Calculated properties

crystal; functional; remark; W-Si distance (new bond in the first product) [Å]; W-Si Mayer bond order (new bond in the first product); Hirshfeld charge on the W in the first product [e]
gas-phase formation of W(SiHCl2)Br4 and HBr from WBr5 and SiH2Cl2 by silylation; ωB97X-D3(BJ); an atom bridges the metal and another atom in the product; 2.49; 0.84; 0.27